{"formula": "(101) face of alpha-cristobalite SiO2 carrying 4.9 hydroxyls per square nanometre as single silanols", "case": "C atom (in C3H11HfO6Ti; bonded to 3 H and O; one of 3 alike) of the adsorbed product of the step Hf-O-H* + Ti(OMe)4 → Hf-O-Ti(OMe)3* + MeOH (earlier: HfCl4 binds at O-H and loses Cl as HCl, then H2O replaces the grafted group's Cl with OH, releasing HCl (three times)), surface coverage 0.61 nm⁻²", "xc": "r2SCAN ΔSCF on r2SCAN+rVV10 geometries", "remark": "its lab check passed, but had no case like this; the product may have lower forms", "C 1s core-level binding energy (CLBE, from the surface's pre-adsorption vacuum level, aligned to one measured peak) [eV]": 292.58}